Relaxed structures from a DFT study of these cases:
- N on Si's site with added H near the interface of nitrided SiO2 on Si(001)
- N on Si's site near the interface of nitrided SiO2 on Si(001)

They can include metastable forms and reference structures, such as a clean host or a free molecule. Learned potentials proposed many of the starting structures, and made any amorphous part.

A periodic cell (H5N10O79Si168, charge +1), relaxed in r2SCAN:
262
Lattice="12.1738 0 0 0 12.1738 0 0.1774 0.0424 29.7856" pbc="T T T"
O 0.764 5.771 0.173
O 4.862 9.823 0.195
O 7.218 2.596 0.345
Si 10.697 11.72 0.339
Si 1.612 0.285 0.374
Si 8.77 3.05 0.576
Si 4.043 5.374 0.593
Si 10.767 7.874 0.612
Si 6.359 10.356 0.622
Si 5.784 1.91 0.687
O 1.29 3.409 0.668
Si 3.41 9.26 0.741
Si 8.486 6.986 0.75
Si 0.08 6.342 1.59
Si 9.798 1.256 1.748
Si 1.416 2.201 1.764
Si 10.941 9.873 1.821
Si 4.869 3.655 1.943
Si 8.624 4.963 1.924
Si 3.746 7.277 1.92
Si 7.339 8.637 1.928
Si 6.104 0.028 2.018
Si 2.416 10.93 1.976
Si 11.647 1.838 3.119
Si 10.569 5.451 3.14
Si 8.031 0.612 3.23
Si 6.76 4.311 3.242
Si 1.83 6.739 3.178
Si 3.08 2.964 3.273
Si 5.541 7.923 3.284
Si 9.165 9.28 3.26
Si 0.593 10.298 3.259
Si 4.236 11.636 3.312
Si 0.037 0.022 4.547
Si 2.419 4.85 4.542
Si 9.867 7.352 4.499
Si 7.414 2.455 4.582
Si 11.063 3.639 4.553
Si 6.151 6.103 4.624
Si 1.247 8.511 4.618
Si 4.866 9.772 4.618
Si 3.71 1.242 4.701
Si 8.571 11.021 4.669
Si 4.267 5.493 5.903
Si 8.033 6.713 5.892
Si 1.844 0.625 5.962
Si 5.581 1.86 5.963
Si 9.259 3.05 5.958
Si 0.64 4.237 5.984
Si 11.623 7.953 5.989
Si 3.038 9.16 5.997
Si 6.72 10.373 5.953
Si 10.425 11.601 5.967
Si 6.145 0.021 7.31
Si 4.918 3.694 7.285
Si 8.609 4.89 7.282
Si 0.048 6.099 7.304
Si 3.688 7.314 7.296
Si 7.377 8.527 7.265
Si 9.862 1.204 7.373
Si 1.249 2.396 7.38
Si 11.036 9.82 7.372
Si 2.42 11.017 7.374
Si 7.984 0.61 8.644
Si 6.751 4.305 8.632
Si 5.542 7.918 8.626
Si 9.194 9.116 8.642
Si 4.308 11.594 8.646
Si 3.087 3.103 8.652
Si 10.433 5.438 8.657
Si 1.849 6.779 8.657
Si 11.704 1.609 8.851
Si 0.589 10.597 8.855
Si 3.583 1.218 9.965
Si 7.327 2.442 9.963
Si 11.043 3.595 10.033
Si 2.482 4.946 10.031
Si 6.153 6.121 10.022
Si 9.816 7.289 10.023
Si 4.947 9.756 9.986
Si 8.69 10.98 9.977
N 0.064 12.181 9.998
Si 1.252 8.619 10.063
Si 10.686 11.66 11.146
Si 1.619 0.523 11.172
Si 5.46 1.829 11.292
Si 9.159 3.088 11.323
Si 6.805 10.363 11.322
Si 0.665 4.293 11.381
Si 4.322 5.545 11.399
Si 7.981 6.72 11.39
Si 11.619 7.926 11.404
Si 3.123 9.134 11.392
Si 9.915 1.248 12.54
Si 1.25 2.39 12.629
Si 6.088 12.179 12.61
Si 4.974 3.669 12.66
Si 8.586 4.879 12.738
Si 7.356 8.559 12.729
Si 11.063 9.833 12.673
Si 2.358 10.952 12.669
Si 12.218 6.095 12.761
Si 3.718 7.357 12.824
Si 8.011 0.626 13.776
Si 3.16 3.008 13.947
Si 11.642 1.824 14.037
Si 9.193 9.232 14.025
Si 4.235 11.579 13.973
Si 6.768 4.247 14.088
Si 10.412 5.429 14.122
Si 1.833 6.731 14.139
Si 5.577 7.981 14.18
Si 0.621 10.352 14.184
Si 3.755 1.226 15.348
Si 7.459 2.345 15.283
Si 2.521 4.811 15.319
Si 9.804 7.335 15.332
Si 8.544 11.135 15.275
Si 12.192 0.052 15.514
Si 11.046 3.58 15.485
Si 6.174 6.045 15.478
Si 4.93 9.89 15.503
Si 1.177 8.519 15.588
Si 5.785 1.288 16.544
Si 6.619 11.223 16.645
Si 1.873 0.916 16.725
Si 9.373 2.413 16.658
Si 0.89 3.869 16.693
Si 4.172 5.807 16.697
Si 7.94 6.997 16.689
Si 10.121 12.179 16.681
Si 3.181 8.886 16.791
Si 11.377 8.083 16.876
H 10.799 9.455 16.917
O 3.697 7.345 16.979
O 7.226 8.494 16.983
O 1.398 2.404 17.261
H 5.636 1.885 17.898
O 0.743 4.9 17.942
O 2.337 12.146 17.984
O 9.007 3.219 18.081
O 4.214 5.158 18.194
N 9.958 11.342 18.223
N 7.178 10.81 18.311
N 3.005 9.485 18.43
O 0.412 10.485 18.374
Si 7.032 9.107 18.492
Si 1.955 10.796 18.81
Si 8.416 6.692 18.996
O 5.563 8.736 19.012
Si 8.464 11.669 19.072
Si 11.191 7.472 19.236
Si 11.194 10.584 19.203
O 8.188 1.098 19.259
O 8.136 8.289 19.376
Si 8.374 2.701 19.491
Si 0.841 5.226 19.525
O 7.148 5.843 19.51
Si 4.068 8.74 19.602
Si 3.805 5.589 19.715
N 9.949 6.211 19.658
O 0.43 6.796 19.709
O 6.901 3.294 19.867
O 3.706 7.193 19.917
N 10.963 9.023 20.045
O 2.34 4.977 20.068
O 11.876 4.342 20.261
O 1.971 11.041 20.404
O 11.322 11.711 20.381
Si 6.549 4.742 20.526
O 8.744 11.147 20.585
Si 10.363 4.797 20.688
O 4.951 4.934 20.655
N 9.386 3.302 20.779
O 4.038 9.619 20.967
Si 10.064 11.676 21.41
Si 2.911 10.578 21.64
Si 10.721 9.017 21.787
O 7.338 5.011 21.92
O 9.791 0.899 22.073
O 10.496 5.338 22.231
O 9.412 8.189 22.241
Si 9.29 2.405 22.3
O 3.472 11.936 22.307
O 10.462 10.501 22.418
O 12.023 8.477 22.587
O 2.149 9.708 22.754
O 7.827 2.247 23.025
O 5.837 0.502 23.093
O 10.369 3.008 23.325
Si 7.042 5.642 23.382
Si 10.988 4.483 23.526
O 5.446 5.511 23.466
O 7.423 7.209 23.548
Si 4.299 0.314 23.57
O 0.422 4.427 23.611
Si 0.934 9.108 23.616
Si 8.731 8.164 23.725
Si 6.98 1.231 23.987
O 2.892 5.242 24.012
O 3.845 1.767 24.165
O 8.379 9.647 24.309
O 7.792 4.77 24.526
O 7.926 0.083 24.57
Si 4.37 5.428 24.64
O 1.412 7.909 24.588
O 0.364 10.273 24.57
Si 1.567 4.64 24.721
H 9.657 7.53 24.659
O 4.145 11.394 24.757
O 10.37 5.033 24.911
O 10.283 11.438 25.096
O 6.181 1.958 25.241
Si 8.725 10.994 25.158
Si 4.623 2.458 25.442
O 4.656 4.08 25.497
O 4.525 6.788 25.502
O 1.876 3.299 25.564
Si 8.971 4.638 25.637
Si 11.659 10.913 25.75
O 1.085 5.653 25.863
O 5.353 9.389 25.912
Si 0.881 7.226 25.957
O 11.484 7.438 26.234
Si 4.353 10.654 26.162
O 9.048 3.143 26.262
Si 5.256 7.859 26.476
O 0.346 12.057 26.497
O 2.973 10.01 26.743
O 8.35 10.768 26.715
O 8.708 5.655 26.845
O 6.731 7.36 26.831
N 3.772 2.048 26.911
O 11.262 9.879 26.923
Si 2.288 2.937 27.089
O 1.678 7.785 27.234
O 9.207 8.199 27.279
Si 10.806 8.401 27.334
O 4.855 11.751 27.265
O 10.793 1.497 27.499
Si 8.145 7.004 27.5
Si 9.387 2.271 27.594
Si 2.854 8.732 27.744
Si 12.24 0.848 27.768
H 7.261 1.344 27.76
O 1.155 2.022 27.752
O 4.279 7.942 27.771
N 8.225 1.052 27.866
Si 4.21 0.85 28.059
O 2.339 4.246 28.074
Si 8.432 11.55 28.13
O 9.526 3.318 28.849
O 11.34 8.081 28.816
O 9.853 11.332 28.91
O 2.949 0.411 28.986
O 5.34 1.487 29.031
O 7.29 10.849 29.043
O 7.948 6.768 29.077
H 5.138 5.635 29.23
O 2.553 9.163 29.262
N 0.21 0.105 29.354
Si 2.1 4.696 29.63

A periodic cell (H5N10O79Si168, charge +1), relaxed in r2SCAN:
262
Lattice="12.1738 0 0 0 12.1738 0 0.1774 0.0424 29.7856" pbc="T T T"
O 0.749 5.761 0.168
O 4.853 9.793 0.201
O 7.198 2.571 0.343
Si 10.686 11.705 0.332
Si 1.602 0.268 0.369
Si 8.747 3.032 0.563
Si 4.023 5.368 0.584
Si 10.76 7.862 0.613
Si 6.346 10.338 0.62
Si 5.76 1.894 0.683
O 1.277 3.399 0.666
Si 3.397 9.24 0.747
Si 8.479 6.979 0.753
Si 0.07 6.323 1.59
Si 9.785 1.243 1.734
Si 1.405 2.187 1.755
Si 10.937 9.863 1.819
Si 4.832 3.64 1.927
Si 8.606 4.939 1.907
Si 3.729 7.255 1.933
Si 7.325 8.63 1.938
Si 6.078 0.011 2.014
Si 2.406 10.915 1.977
Si 11.634 1.813 3.108
Si 10.558 5.409 3.114
Si 8.015 0.599 3.207
Si 6.72 4.314 3.205
Si 1.815 6.699 3.198
Si 3.057 2.945 3.277
Si 5.528 7.917 3.292
Si 9.166 9.259 3.26
Si 0.59 10.268 3.26
Si 4.221 11.619 3.324
Si 7.339 2.442 4.522
Si 11.071 3.61 4.549
Si 9.843 7.295 4.46
Si 0.045 12.178 4.533
Si 2.384 4.8 4.578
Si 6.131 6.086 4.615
Si 1.236 8.482 4.627
Si 4.836 9.757 4.635
Si 3.674 1.223 4.708
Si 8.533 11.017 4.659
Si 9.195 3.081 5.875
Si 4.25 5.486 5.893
Si 8.018 6.682 5.881
Si 11.59 7.848 5.937
Si 10.457 11.533 5.948
Si 1.828 0.587 5.993
Si 5.552 1.856 5.956
Si 3.011 9.155 6.032
Si 6.701 10.36 5.966
Si 0.627 4.135 6.063
Si 9.546 1.132 7.098
Si 6.083 0.011 7.302
Si 4.926 3.707 7.269
Si 8.616 4.878 7.292
Si 0.044 6.041 7.312
Si 3.663 7.293 7.298
Si 7.339 8.488 7.251
Si 10.968 9.67 7.288
Si 2.337 10.988 7.426
Si 1.222 2.268 7.507
Si 6.758 4.302 8.629
Si 5.51 7.906 8.625
Si 9.15 9.039 8.626
Si 7.944 0.582 8.674
Si 3.128 3.111 8.652
Si 10.474 5.324 8.685
Si 1.834 6.759 8.668
Si 4.255 11.608 8.681
Si 0.395 10.489 8.79
Si 0.2 1.314 9.556
N 11.694 11.82 9.65
Si 3.801 1.328 10.004
Si 7.426 2.482 9.971
Si 2.504 4.946 10.034
Si 6.157 6.123 10.021
Si 9.819 7.217 10.014
Si 1.198 8.601 10.04
Si 4.884 9.745 9.982
Si 8.558 10.884 9.969
Si 11.152 3.439 10.055
Si 10.55 11.536 11.024
Si 1.91 0.896 11.275
Si 5.618 1.895 11.328
Si 9.25 3.073 11.339
Si 6.718 10.335 11.325
Si 0.713 4.324 11.421
Si 4.331 5.577 11.408
Si 7.985 6.706 11.392
Si 11.595 7.913 11.404
Si 3.05 9.189 11.374
Si 9.976 1.184 12.486
Si 6.132 0.02 12.622
Si 11.037 9.831 12.646
Si 2.37 11.08 12.62
Si 5.027 3.722 12.685
Si 8.629 4.876 12.734
Si 7.358 8.555 12.727
Si 1.401 2.561 12.795
Si 12.229 6.122 12.771
Si 3.709 7.412 12.809
Si 8.078 0.618 13.77
Si 11.699 1.824 14.003
Si 9.203 9.226 14.023
Si 4.253 11.623 13.965
Si 3.271 3.125 14.08
Si 6.821 4.271 14.102
Si 10.435 5.437 14.131
Si 1.851 6.77 14.143
Si 0.63 10.404 14.124
Si 5.578 8.003 14.178
Si 7.496 2.344 15.268
Si 9.816 7.34 15.34
Si 8.577 11.131 15.281
Si 3.802 1.256 15.38
Si 2.555 4.903 15.391
Si 12.219 0.07 15.505
Si 11.068 3.569 15.461
Si 6.194 6.071 15.481
Si 4.953 9.932 15.493
Si 1.204 8.579 15.564
Si 5.835 1.296 16.555
Si 6.654 11.234 16.645
Si 1.898 0.937 16.725
Si 9.399 2.419 16.655
Si 0.9 3.889 16.694
Si 4.205 5.875 16.729
Si 7.954 7.016 16.701
Si 10.148 12.188 16.68
Si 3.209 8.942 16.793
Si 11.401 8.113 16.861
H 10.804 9.477 16.913
O 3.762 7.421 17.015
O 7.236 8.511 16.998
O 1.42 2.426 17.252
H 5.711 1.902 17.907
O 0.707 4.892 17.96
O 2.344 12.18 18.001
O 9.028 3.229 18.076
O 4.266 5.213 18.219
N 9.979 11.364 18.229
N 7.2 10.828 18.316
N 3.027 9.526 18.437
O 0.426 10.504 18.375
Si 7.048 9.127 18.506
Si 1.965 10.826 18.817
Si 8.43 6.714 19.007
O 5.583 8.763 19.042
Si 8.484 11.689 19.075
Si 11.21 7.491 19.228
Si 11.21 10.602 19.206
O 8.205 1.116 19.268
O 8.156 8.311 19.386
Si 8.39 2.72 19.486
Si 0.849 5.242 19.533
O 7.164 5.872 19.537
Si 4.08 8.77 19.611
Si 3.823 5.623 19.733
N 9.967 6.229 19.661
O 0.449 6.816 19.703
O 6.916 3.318 19.857
O 3.712 7.225 19.941
N 10.977 9.038 20.042
O 2.356 4.998 20.056
O 11.895 4.373 20.303
O 1.966 11.059 20.414
O 11.339 11.724 20.39
Si 6.56 4.757 20.533
O 8.761 11.163 20.588
Si 10.371 4.819 20.7
O 4.962 4.957 20.675
N 9.397 3.318 20.781
O 4.042 9.646 20.978
Si 10.079 11.689 21.415
Si 2.905 10.593 21.647
Si 10.724 9.026 21.781
O 7.344 5.003 21.933
O 9.807 0.911 22.081
O 10.48 5.357 22.248
O 9.409 8.203 22.23
Si 9.292 2.416 22.299
O 3.459 11.952 22.317
O 10.472 10.509 22.421
O 12.019 8.473 22.586
O 2.143 9.716 22.758
O 7.827 2.246 23.021
O 5.834 0.505 23.097
O 10.359 3.022 23.335
Si 7.045 5.641 23.39
Si 10.978 4.497 23.536
O 5.448 5.512 23.478
Si 4.296 0.319 23.574
O 0.412 4.438 23.613
O 7.43 7.207 23.55
Si 0.931 9.104 23.613
Si 8.733 8.169 23.715
Si 6.98 1.235 23.986
O 2.892 5.228 24.009
O 3.843 1.772 24.17
O 8.369 9.649 24.301
O 7.788 4.77 24.539
O 7.923 0.086 24.574
Si 4.366 5.423 24.643
H 9.667 7.544 24.647
O 1.413 7.903 24.584
O 0.355 10.26 24.575
Si 1.564 4.636 24.719
O 4.143 11.394 24.758
O 10.366 5.037 24.928
O 10.275 11.431 25.104
O 6.181 1.961 25.242
Si 8.716 10.991 25.155
Si 4.622 2.458 25.446
O 4.65 4.08 25.509
O 4.509 6.785 25.506
O 1.862 3.29 25.56
Si 8.967 4.632 25.647
Si 11.651 10.901 25.753
O 1.094 5.65 25.865
O 5.347 9.382 25.908
Si 0.883 7.223 25.953
O 11.485 7.432 26.231
Si 4.348 10.647 26.158
O 9.044 3.13 26.256
Si 5.249 7.853 26.474
O 0.341 12.045 26.496
O 2.97 10.006 26.745
O 8.335 10.753 26.711
O 6.724 7.349 26.826
N 3.762 2.04 26.909
O 8.698 5.636 26.867
O 11.255 9.87 26.93
Si 2.277 2.926 27.083
O 1.674 7.783 27.233
O 9.202 8.185 27.269
Si 10.802 8.389 27.331
O 4.852 11.741 27.264
O 10.783 1.481 27.501
Si 8.136 6.996 27.501
Si 9.376 2.255 27.586
H 7.25 1.327 27.74
Si 2.851 8.727 27.744
Si 12.232 0.836 27.765
O 1.145 2.01 27.751
O 4.276 7.94 27.774
N 8.213 1.037 27.859
Si 4.195 0.837 28.053
O 2.324 4.235 28.069
Si 8.418 11.535 28.125
O 9.507 3.302 28.841
O 11.327 8.064 28.816
O 9.838 11.315 28.909
O 2.936 0.39 28.979
O 5.322 1.471 29.029
O 7.277 10.834 29.041
O 7.934 6.782 29.082
H 5.127 5.628 29.227
O 2.544 9.149 29.265
N 0.199 0.09 29.351
Si 2.084 4.686 29.622

A periodic cell (H5N10O79Si168, charge +1), relaxed in HSE06:
262
Lattice="12.1738 0 0 0 12.1738 0 0.1774 0.0424 29.7856" pbc="T T T"
O 0.754 5.757 0.207
O 4.876 9.812 0.22
Si 1.612 0.294 0.388
O 7.219 2.594 0.382
Si 10.701 11.732 0.353
Si 8.768 3.051 0.6
Si 4.03 5.369 0.623
Si 10.766 7.878 0.636
Si 6.367 10.356 0.643
Si 5.782 1.911 0.706
O 1.287 3.4 0.698
Si 8.494 6.983 0.774
Si 3.42 9.257 0.754
Si 0.075 6.342 1.615
Si 9.799 1.259 1.77
Si 1.414 2.196 1.792
Si 10.94 9.881 1.835
Si 8.625 4.963 1.949
Si 3.743 7.277 1.942
Si 7.341 8.635 1.945
Si 6.102 0.028 2.036
Si 4.87 3.654 1.965
Si 2.417 10.929 1.981
Si 11.645 1.838 3.141
Si 8.03 0.612 3.244
Si 10.57 5.454 3.159
Si 1.827 6.741 3.198
Si 3.081 2.963 3.293
Si 6.76 4.311 3.261
Si 5.542 7.923 3.299
Si 9.167 9.282 3.272
Si 0.596 10.299 3.269
Si 4.232 11.636 3.324
Si 9.868 7.356 4.51
Si 0.038 0.02 4.559
Si 7.416 2.454 4.596
Si 11.065 3.642 4.569
Si 2.419 4.851 4.556
Si 6.151 6.104 4.639
Si 1.245 8.515 4.631
Si 4.864 9.772 4.628
Si 3.712 1.24 4.716
Si 8.57 11.021 4.681
Si 4.266 5.494 5.913
Si 8.035 6.714 5.901
Si 1.844 0.624 5.973
Si 5.583 1.86 5.974
Si 9.261 3.049 5.971
Si 0.642 4.236 5.998
Si 11.623 7.956 6.001
Si 3.037 9.162 6.008
Si 6.718 10.373 5.961
Si 10.425 11.6 5.975
Si 6.146 0.02 7.317
Si 4.919 3.694 7.291
Si 8.609 4.891 7.289
Si 0.049 6.101 7.31
Si 3.688 7.315 7.303
Si 7.377 8.527 7.27
Si 9.865 1.202 7.38
Si 1.252 2.394 7.389
Si 11.035 9.822 7.381
Si 2.421 11.018 7.383
Si 7.986 0.61 8.648
Si 6.752 4.305 8.635
Si 5.543 7.918 8.629
Si 9.194 9.114 8.646
Si 4.31 11.594 8.65
Si 3.089 3.104 8.657
Si 10.435 5.436 8.66
Si 1.849 6.782 8.661
Si 11.709 1.599 8.861
Si 0.587 10.605 8.864
Si 3.583 1.218 9.964
Si 7.327 2.442 9.962
Si 11.046 3.592 10.034
Si 2.482 4.948 10.031
Si 6.153 6.121 10.023
Si 9.817 7.287 10.021
Si 4.95 9.756 9.985
Si 8.694 10.981 9.975
N 0.066 12.181 9.996
Si 1.252 8.621 10.064
Si 10.696 11.663 11.134
Si 1.613 0.519 11.162
Si 5.461 1.828 11.288
Si 9.159 3.09 11.319
Si 6.809 10.364 11.318
Si 0.666 4.294 11.379
Si 4.322 5.545 11.397
Si 7.983 6.72 11.387
Si 11.62 7.925 11.399
Si 3.125 9.132 11.387
Si 9.919 1.249 12.526
Si 1.251 2.389 12.619
Si 6.09 12.179 12.603
Si 4.977 3.669 12.654
Si 8.588 4.88 12.734
Si 7.359 8.56 12.721
Si 11.068 9.834 12.662
Si 2.357 10.95 12.659
Si 12.217 6.096 12.758
Si 3.719 7.356 12.819
Si 8.018 0.624 13.76
Si 3.162 3.004 13.936
Si 11.643 1.822 14.023
Si 9.199 9.233 14.01
Si 4.236 11.575 13.96
Si 6.771 4.245 14.08
Si 10.412 5.431 14.119
Si 1.832 6.732 14.132
Si 5.58 7.981 14.17
Si 0.623 10.349 14.173
Si 3.757 1.22 15.334
Si 7.465 2.339 15.266
Si 2.52 4.809 15.304
Si 9.803 7.341 15.325
Si 8.553 11.135 15.257
Si 12.196 0.052 15.495
Si 11.047 3.574 15.469
Si 6.177 6.048 15.465
Si 4.934 9.887 15.489
Si 1.178 8.52 15.581
Si 5.792 1.274 16.517
Si 9.377 2.405 16.642
Si 6.63 11.214 16.621
Si 1.875 0.911 16.71
Si 0.891 3.861 16.676
Si 4.171 5.811 16.675
Si 7.937 7.003 16.682
Si 10.127 12.179 16.662
Si 3.185 8.89 16.781
Si 11.373 8.099 16.865
H 10.801 9.475 16.897
O 3.698 7.349 16.95
O 7.211 8.491 16.977
O 1.4 2.398 17.238
H 5.642 1.869 17.872
O 0.74 4.887 17.924
O 2.333 12.141 17.967
O 9.017 3.21 18.063
O 4.213 5.165 18.171
N 9.969 11.349 18.205
N 7.193 10.813 18.284
N 3.011 9.486 18.42
O 0.419 10.474 18.373
Si 7.033 9.113 18.482
Si 1.96 10.797 18.803
Si 8.417 6.696 18.986
O 5.566 8.767 19.019
Si 8.474 11.676 19.047
O 8.196 1.102 19.236
Si 11.185 7.476 19.223
Si 11.196 10.581 19.189
O 8.131 8.288 19.361
Si 8.381 2.703 19.473
Si 0.84 5.229 19.501
O 7.163 5.837 19.508
N 9.951 6.216 19.646
Si 4.069 8.745 19.596
Si 3.809 5.592 19.691
O 0.426 6.796 19.675
O 6.909 3.295 19.85
O 3.72 7.194 19.895
O 2.34 4.99 20.041
N 10.956 9.023 20.034
O 11.877 4.349 20.242
O 1.987 11.051 20.394
O 11.329 11.708 20.363
Si 6.552 4.738 20.515
O 4.953 4.93 20.625
O 8.753 11.157 20.558
Si 10.367 4.801 20.677
N 9.384 3.311 20.766
O 4.023 9.606 20.97
Si 10.069 11.685 21.384
Si 2.906 10.576 21.64
Si 10.711 9.031 21.776
O 7.321 5.003 21.918
O 9.803 0.911 22.036
O 10.509 5.33 22.22
O 9.403 8.21 22.24
Si 9.293 2.408 22.284
O 3.474 11.923 22.319
O 10.453 10.515 22.398
O 12.009 8.498 22.582
O 2.129 9.715 22.749
O 7.838 2.232 23.018
O 5.832 0.507 23.089
O 10.373 3.006 23.309
Si 7.035 5.644 23.377
Si 10.986 4.48 23.522
O 5.439 5.529 23.462
O 7.431 7.205 23.54
Si 4.301 0.304 23.578
O 0.417 4.43 23.634
Si 0.914 9.125 23.615
Si 8.726 8.174 23.724
Si 6.978 1.23 23.981
O 2.889 5.258 24.023
O 3.837 1.75 24.18
O 8.363 9.648 24.323
O 7.778 4.771 24.524
O 7.91 0.078 24.574
Si 4.372 5.433 24.64
O 1.374 7.928 24.595
O 0.351 10.294 24.566
Si 1.569 4.655 24.734
H 9.66 7.546 24.653
O 4.167 11.384 24.766
O 10.348 5.028 24.896
O 10.265 11.43 25.103
O 6.177 1.961 25.227
Si 8.708 10.995 25.17
Si 4.621 2.458 25.441
O 4.657 4.077 25.479
O 4.545 6.783 25.512
O 1.888 3.32 25.58
Si 8.956 4.642 25.636
Si 11.642 10.912 25.755
O 1.094 5.672 25.872
O 5.351 9.388 25.941
Si 0.866 7.24 25.968
Si 4.357 10.658 26.179
O 9.044 3.159 26.283
O 11.471 7.42 26.264
Si 5.252 7.857 26.496
O 0.315 12.053 26.515
O 8.342 10.786 26.732
O 8.69 5.665 26.835
O 2.979 10.019 26.76
N 3.781 2.065 26.922
O 6.719 7.367 26.882
O 11.253 9.864 26.915
Si 2.292 2.944 27.102
O 1.661 7.817 27.236
O 9.199 8.196 27.294
O 4.843 11.764 27.278
Si 10.796 8.396 27.352
O 10.798 1.527 27.52
Si 8.141 7.001 27.521
Si 9.387 2.288 27.614
O 1.162 2.012 27.74
Si 12.234 0.856 27.78
H 7.268 1.356 27.78
O 4.258 7.93 27.774
Si 2.849 8.74 27.753
N 8.23 1.065 27.885
Si 4.21 0.867 28.073
O 2.331 4.236 28.107
Si 8.437 11.564 28.148
O 11.32 8.094 28.839
O 9.518 3.325 28.874
O 9.86 11.351 28.923
O 2.953 0.44 29.009
O 5.34 1.497 29.049
O 7.975 6.751 29.098
O 7.307 10.862 29.074
H 5.119 5.634 29.257
O 2.566 9.164 29.274
N 0.21 0.122 29.369
Si 2.089 4.686 29.66
